First-principles data

r2SCAN+rVV10 predicts that AlN(10-10), with one OH on each top Al and one H on each top N, after adsorbing 8.6 HCl per nm² (0.93 nm² supercell) (remark: a rebuilt layer, which a real surface needn't reach; the starting surface has a lower form) has an average Bader charge before modification on lifted surface N bonded to 2 added H of -2.09 e and a final mean Bader charge on lifted surface N with 2 bonds to added H of -1.12 e.
r2SCAN+rVV10 predicts that (10$\bar{1}$0)-oriented wurtzite ZnO with 0.7 HF/nm² adsorbed on a previously adsorbate-free surface (1.34 nm² supercell) has a pre-modification mean Bader charge of surface Zn that becomes bonded to 1 added F of 1.24 e, a post-modification mean Bader charge of surface Zn bound to 1 added F of 1.34 e, an initial mean bond distance to back-bonded O neighbors, intact bonds, for surface Zn that takes up 1 added F of 1.888 angstrom and a d$_{bb}$(Zn–O), mean over intact back bonds, after modification, surface Zn bonded to 1 added F of 1.972 angstrom.
r2SCAN+rVV10 gives Br-substituted anatase TiO$_2$(101), with 5.2 O/nm² of the initially bare surface replaced by 2 Br per O (1.16 nm² supercell) (remark: a rebuilt layer, which a real surface needn't reach) a pre-modification mean Bader charge of surface Ti that becomes bonded to 1 added Br of 2.35 e, a post-modification mean Bader charge of surface Ti bound to 1 added Br of 2.25 e, an initial mean bond distance to back-bonded O neighbors, intact bonds, for surface Ti that takes up 1 added Br of 1.953 angstrom and a d$_{bb}$(Ti–O), mean over intact back bonds, after modification, surface Ti bonded to 1 added Br of 1.974 angstrom.
r2SCAN+rVV10 gives hydroxylated m-HfO$_2$ (001) surface, bridging OH density 7.6 nm⁻², following replacement of 3.8 OH nm⁻² by Br (1.05 nm² supercell) a pre-modification mean Bader charge of surface Hf that becomes bonded to 1 added Br of 2.70 e, a post-modification mean Bader charge of surface Hf bound to 1 added Br of 2.64 e, an initial mean bond distance to back-bonded O neighbors, intact bonds, for surface Hf that takes up 1 added Br of 2.129 angstrom and a d$_{bb}$(Hf–O), mean over intact back bonds, after modification, surface Hf bonded to 1 added Br of 2.093 angstrom.
r2SCAN+rVV10 gives O-exchanged, initially bare TiN(100) (1.4 N nm⁻² replaced) (0.71 nm² supercell) a pre-modification mean Bader charge of surface Ti that becomes bonded to 1 added O of 1.83 e, a post-modification mean Bader charge of surface Ti bound to 1 added O of 1.82 e, an initial mean bond distance to back-bonded N neighbors, intact bonds, for surface Ti that takes up 1 added O of 2.091 angstrom and a d$_{bb}$(Ti–N), mean over intact back bonds, after modification, surface Ti bonded to 1 added O of 2.066 angstrom.
r2SCAN+rVV10 gives initially bare monoclinic ZrO2(-111), after replacing 3.0 O per nm² by 2 Cl each (1.33 nm² cell) a pre-modification mean Bader charge of surface Zr that becomes bonded to 1 added Cl of 2.65 e, a post-modification mean Bader charge of surface Zr bound to 1 added Cl of 2.64 e, an initial mean bond distance to back-bonded O neighbors, intact bonds, for surface Zr that takes up 1 added Cl of 2.165 angstrom and a d$_{bb}$(Zr–O), mean over intact back bonds, after modification, surface Zr bonded to 1 added Cl of 2.145 angstrom.
r2SCAN+rVV10 predicts that Br/RuAl(110) with 4.0 Br atoms nm⁻² adsorbed on the originally clean surface (1.00 nm² supercell) (remark: r2SCAN+rVV10's magnetism here may be an artefact) has a pre-modification mean Bader charge of surface Ru that becomes bonded to 1 added Br of -1.83 e, a post-modification mean Bader charge of surface Ru bound to 1 added Br of -1.62 e, an initial mean bond distance to back-bonded Al neighbors, intact bonds, for surface Ru that takes up 1 added Br of 2.577 angstrom and a d$_{bb}$(Ru–Al), mean over intact back bonds, after modification, surface Ru bonded to 1 added Br of 2.590 angstrom.
r2SCAN+rVV10 gives α-quartz SiO$_2$(0001) with 9.7 geminal silanols per nm², after replacing 0.7 OH per nm² by Cl (1.44 nm² supercell) a pre-modification mean Bader charge of surface Si that becomes bonded to 1 added Cl of 3.35 e, a post-modification mean Bader charge of surface Si bound to 1 added Cl of 3.29 e, an initial mean bond distance to back-bonded O neighbors, intact bonds, for surface Si that takes up 1 added Cl of 1.620 angstrom and a d$_{bb}$(Si–O), mean over intact back bonds, after modification, surface Si bonded to 1 added Cl of 1.612 angstrom.
r2SCAN+rVV10 predicts that Si0.5Ge0.5(100)-(2×1), with one H on each dimer atom, after replacing 6.5 H per nm² by Cl (1.23 nm² cell) (remark: one random arrangement of the alloy) has a pre-modification mean Bader charge of surface Ge that becomes bonded to 1 added Cl of 0.14 e, a post-modification mean Bader charge of surface Ge bound to 1 added Cl of 0.35 e, a mean length of the intact back bonds to Ge, Si before the modification (surface Ge bonded to 1 Cl of the added atoms) of 2.431 Å and a mean length of the intact back bonds to Ge, Si after the modification (surface Ge bonded to 1 Cl of the added atoms) of 2.439 Å.
r2SCAN+rVV10 gives initially bare diamond(100), with symmetric dimers (2×1), after adsorbing 19.8 F per nm² (1.01 nm² cell) (remark: a rebuilt layer, which a real surface needn't reach; r2SCAN+rVV10's magnetism here may be an artefact; this coverage is unstable against its neighbours, or a lower structure was missed) an average Bader charge before modification on lifted surface C bonded to 3 added F of -0.04 e and a final mean Bader charge on lifted surface C with 3 bonds to added F of 1.99 e.
r2SCAN+rVV10 predicts that HBr/MgO(100) (8.5 molecules nm⁻² adsorbed on the clean surface) (1.41 nm² supercell) (remark: a rebuilt layer, which a real surface needn't reach) has an average Bader charge before modification on lifted surface Mg bonded to 4 added Br of 1.74 e and a final mean Bader charge on lifted surface Mg with 4 bonds to added Br of 1.70 e.
r2SCAN+rVV10 gives initially bare amorphous Al2O3, after adsorbing 14.4 HF per nm² (1.11 nm² cell) (remark: a rebuilt layer, which a real surface needn't reach; one patch of a glass that a learned potential made; the slab may be too thin) an average Bader charge before modification on lifted surface Al bonded to 2 added F of 2.58 e, a final mean Bader charge on lifted surface Al with 2 bonds to added F of 2.62 e, an initial mean length of the Al–O back bonds that survive modification, for surface Al that ends up lifted and bonded to 2 added F of 1.754 angstrom and a mean d(Al–O) of intact back bonds after modification (lifted surface Al bearing 2 added F) of 1.842 angstrom.